Crystal & Case & Functional & Remark & Result \\
\hline
clean monoclinic HfO$_2$($\bar{1}$11) surface & O atom (in C5HF6O2; bonded to C, and to Hf of the surface; one of 2 alike) of reacted hexafluoroacetylacetone (enol) (split into C5HF6O2 (on Hf) and H (on O)), adsorbed at an areal density of 0.76/nm² & r2SCAN ΔSCF on r2SCAN+rVV10 geometries & its lab check passed, but had no case like this; other products may be lower & O 1s core-level shift excluding final-state screening, relative to the same line of the substrate 1.21 eV \\
bare hexagonal La2O3(0001) & surface O atom (bonded to 4 La; 1.1 Å below the adsorbate-free surface's top heavy atom) beside reacted acetic acid (split into C2H3O2 (on La) and H (on O)), coverage 0.83 per nm² & r2SCAN ΔSCF on r2SCAN+rVV10 geometries & its lab check passed, but had no case like this; the substrate's O line converged slowly; other products may be lower & O 1s core-level shift excluding final-state screening, relative to the same line of the substrate -0.36 eV \\
α-cristobalite SiO2(101) with 4.9 single silanols per nm² & O atom (in C4H10AlO4; bonded to H and O; accepting an H bond from O, donating an H bond to O) of the adsorbed product of the step O-AlMe(OiPr)* + O3 → O-Al(OiPr)(CH2-OOOH)* (earlier: AlMe2(OiPr) monomer binds at O-H and loses Me as CH4), coverage 0.61 per nm² & r2SCAN ΔSCF on r2SCAN+rVV10 geometries & not checked against measurements; the product may have lower forms & ΔBE_initial(O 1s) vs O bonded to O in gas-phase O$_3$ -0.46 eV \\
amorphous Al$_2$O$_3$ surface at a coverage of 7.2 OH per nm² & surface O atom (bonded to Cl of the adsorbate; accepting an H bond from O; 0.3 Å below the adsorbate-free surface's top heavy atom) beside reacted ClF3 (split into ClFO (with O from the slab, with no bond to the surface) and 2 × F (on Al)), adsorbed at an areal density of 0.90/nm² & r2SCAN ΔSCF on r2SCAN+rVV10 geometries & its lab check passed, but had no case like this; one small patch, and a learned potential made the glass; the surface is metastable, as it has a lower form; other products may be lower & O 1s core-level shift excluding final-state screening, relative to the same line of the substrate 2.26 eV \\